First-principles data

amorphous In-Ga-Zn oxide (In:Ga:Zn = 1:2:1), H atom (neighbours Zn at 1.62 Å (which has 3 O), In at 1.80 Å (5 O); nearest O at 2.64 and 2.72 Å; H at 1.90 Å) at an O vacancy holding two H (charge 0; as two H on metals; the missing O was bonded to 2 In, 1 Ga and 1 Zn; nearest metals Zn at 2.1 Å, In at 2.2 Å, Ga at 2.3 Å, In at 2.4 Å and In at 3.3 Å) by HSE06 on r2SCAN geometries (remark: such values missed their lab check, which had only other elements; a learned potential made the glass) => ²H quadrupolar coupling constant (C_Q) 0.095 MHz, electric-field-gradient (EFG) asymmetry η 0.14